DFT results

[r²SCAN] YSc2PbN (P4/mmm) (remark: the magnetic order is undecided): magnetic moment per atom = 0.0 μB/atom
[r²SCAN] TlV3O6 (P21/m, monoclinic) (remark: the magnetic order is undecided): magnetic moment per atom = 0.4 μB/atom
[r2SCAN+rVV10] CdCO2I2 (P21/c, monoclinic): magnetic moment per atom = 0.0 μB/atom
[r2SCAN+rVV10] Mn3V2O10 (C2/m, monoclinic): magnetic moment per atom = 0.0 μB/atom
[r²SCAN] Ba4Sn3O10 (C2/c, monoclinic): magnetic moment per atom = 0.0 μB/atom
[r2SCAN+rVV10] BaSr2PtBO2N (P4/nmm, tetragonal): magnetic moment per atom = 0.0 μB/atom
[r²SCAN] Ba2AlTaO6 (R-3m): magnetic moment per atom = 0.0 μB/atom
[optB86b-vdW] Ta5Se2 (I4/mmm, tetragonal): magnetic moment per atom = 0.0 μB/atom
[HSE06] DyZnAsO (P63mc) (remark: 4f moments left out): magnetic moment per atom = 0.0 μB/atom
[r2SCAN+rVV10] Ba5Bi2O2 (P4/mmm, tetragonal): magnetic moment per atom = 0.0 μB/atom
[r²SCAN] GeTa13Mo7Se39 (Pm, monoclinic): magnetic moment per atom = 0.0 μB/atom
[r²SCAN] Ca2Pd7Al (P4/mmm): magnetic moment per atom = 0.0 μB/atom
[r²SCAN] ScHfW3C5 (Pmm2, orthorhombic): magnetic moment per atom = 0.0 μB/atom
[r²SCAN] KAl2PSe2 (P-4m2, tetragonal): magnetic moment per atom = 0.0 μB/atom
[r2SCAN+rVV10] Pt6CuTe (Fm-3m, cubic): magnetic moment per atom = 0.0 μB/atom
[r²SCAN] TbNi4B (P6/mmm, hexagonal) (remark: 4f moments left out): magnetic moment per atom = 0.0 μB/atom; vs observed: saturation moment per atom 0.983 μB
[r2SCAN+rVV10] Pa(OH)5·H2O (Cm): magnetic moment per atom = 0.0 μB/atom
[r²SCAN] InReO4 (I41/a, tetragonal): magnetic moment per atom = 0.0 μB/atom
[optB88-vdW] TaS2 (P-6c2, hexagonal): magnetic moment per atom = 0.0 μB/atom
[r²SCAN] ZnGa2SnN4 (I-4, tetragonal): magnetic moment per atom = 0.0 μB/atom
[r²SCAN] CoPtP (Pnma, orthorhombic): magnetic moment per atom = 0.0 μB/atom
[r2SCAN+rVV10] Mg2SeS (P4/mmm, tetragonal): magnetic moment per atom = 0.0 μB/atom
[r²SCAN] IrAg53Au6Zn20 (R3m): magnetic moment per atom = 0.0 μB/atom
[r²SCAN] RbBa2Sr2Ca2H5S4 (Ccce, orthorhombic): magnetic moment per atom = 0.0 μB/atom